DFT results

| crystal | symmetry | case | method | remark | result |
|---|---|---|---|---|---|
| Sc2BiSbSe6 | Cm | - | r2SCAN+D3(BJ)-ATM | - | conduction-band effective mass 0.61 m₀ |
| HfRuPtSi2 | I-4m2 | neutral Ru-on-Pt antisite, 45-atom cell | TASK | - | D(E) averaged from about 0.4 eV below to about 0.4 eV above EF 0.330 states/eV per atom |
| ordered Zr0.5Ti0.5O2(100) slab | P-42_1m | 9.4 Å film | rigid-ion Morse (force field) | - | specific surface energy 2.12 J/m² |
| Hf5MnSb2 | C2/c | neutral manganese monovacancy (V_Mn), 32-atom cell | PBEsol | doubtful | total spin magnetic moment of the cell 0.000 Bohr magnetons |
| Ba2Hg | I4/mmm | indium replacing mercury (In_Hg), 1 in 9 | r2SCAN | - | unit-cell parameter a 4.229 Å; c lattice constant 15.45 Å; mean dopant–neighbour distance over the 8 closest atoms 3.597 Å; lattice volume change on a per-atom basis 0.585 % |
| EuHg3(0001) slab | P6_3/mmc | 10.1 Å film | PBEsol | not the ground state | net magnetization 1.79 μ_B/atom |
| K2MoO2S2 (potassium dioxodithiomolybdate) | C2/c | antimony replacing sulfur (Sb_S), 1 in 8 | r2SCAN | doubtful: the moment doesn't fit the electron count, so bands are partly filled on this k-mesh | calculated largest eigenvalue gap in the neighborhood of the Fermi level 0.616 eV; calculated electronic gap between occupied and empty levels 0.000 eV |
| InAl2GaP3As | Pm | - | PBEsol+D3(BJ) | - | directional harmonic mean hole mass ⟨1/mh*⟩⁻¹ 0.286 m₀ |